Simulation summary

Pt3Cu4 [R3m] / PBEsol / frequency of the lowest Γ-point optical mode (negative values denote imaginary frequencies) 37.72 cm^-1
orthorhombic SnGe$_3$ [Pmm2] / r2SCAN / unit-cell parameter a 4.154 Å / b lattice parameter 6.853 Å / unit cell dimension c 7.236 Å